DFT results

Task: estimate the r²SCAN result for Ce3PN5 (I4/mcm).
Answer: magnetisation 0.19 T

Task: estimate the r²SCAN result for YbCd4O(BO3)3 (Cm).
Answer: magnetisation 0.055 T

Task: estimate the r2SCAN+rVV10 result for Rb₃MnSc₃Te₈ (R3̄m, #166).
Answer: magnetisation 0.075 T and spin polarisation at Fermi level 50 %

Q: What does r2SCAN+U give for ZnInMoF₆ (P312, #149)?
A: The magnetisation is 0.23 T.

Q: What does r2SCAN+rVV10 give for C₁₂H₃₀Cl₂N₂NiO₆ (P1̄, #2)?
A: The magnetisation is 0.055 T.

Task: estimate the r2SCAN+U result for CsTl₂NpBr₆ (P2₁/c, #14).
Answer: magnetisation 0.11 T

Q: What does r²SCAN give for La2Co5Zn12 (R-3m)?
A: The magnetisation is 0.34 T and the spin polarisation at Fermi level is -25 %.

Q: What does r2SCAN+rVV10 give for Ni₂CoTe₃ (P2₁/m, #11)?
A: The magnetisation is 0.15 T and the spin polarisation at Fermi level is 33 %.

Q: What does r²SCAN give for Ni2CuAgN (P4/mmm)?
A: The magnetisation is 0.052 T and the spin polarisation at Fermi level is -23 %.

Q: What does r²SCAN give for Gd₄RhCd (F4̄3m, #216)?
A: The magnetisation is 0.27 T and the spin polarisation at Fermi level is 1 %.

Task: estimate the r²SCAN result for ScCo4Ag (F-43m).
Answer: magnetisation 0.89 T and spin polarisation at Fermi level -66 %

Task: estimate the r2SCAN+rVV10 result for Cs₃Eu₄Cl₁₂ (Im3̄, #204).
Answer: magnetisation 0.47 T and spin polarisation at Fermi level 100 %

Task: estimate the r²SCAN result for Ce2PoO2 (I4/mmm).
Answer: magnetisation 0.21 T

Task: estimate the r²SCAN result for LaPd₃Rh₄O₁₂ (Im3̄, #204).
Answer: magnetisation 0.044 T and spin polarisation at Fermi level -32 %

Task: estimate the r2SCAN+U result for Mn₂AlO₆ (P3̄1m, #162).
Answer: magnetisation 0.72 T and spin polarisation at Fermi level 100 %

Q: What does r²SCAN give for Sr₆Cr₉O₂S₂₂ (R3̄, #148)?
A: The magnetisation is 0.29 T and the spin polarisation at Fermi level is 98 %.

Task: estimate the r²SCAN result for YZr₄O₉ (P1, #1).
Answer: magnetisation 0.068 T

Q: What does r²SCAN give for K₃CaIrO₆ (R3̄c, #167)?
A: The magnetisation is 0.13 T and the spin polarisation at Fermi level is 100 %.

Q: What does r²SCAN give for V₂MoRh (Cmcm, #63)?
A: The magnetisation is 0.20 T and the spin polarisation at Fermi level is 61 %.

Q: What does r²SCAN give for Ti₂W₃ (R3̄m, #166)?
A: The magnetisation is 0.073 T and the spin polarisation at Fermi level is 6 %.

Q: What does r²SCAN give for MnNi₅Rh₄ (C2/m, #12)?
A: The magnetisation is 1.01 T and the spin polarisation at Fermi level is -27 %.

Task: estimate the r2SCAN+rVV10 result for C12H14Cl4CuF2N2 (P21/c).
Answer: magnetisation 0.031 T

Task: estimate the r²SCAN result for ZnMn₄S₈ (R3̄m, #166).
Answer: magnetisation 0.20 T and spin polarisation at Fermi level 31 %

Task: estimate the r2SCAN+U result for BaFe₂F₇ (P1̄, #2).
Answer: magnetisation 0.086 T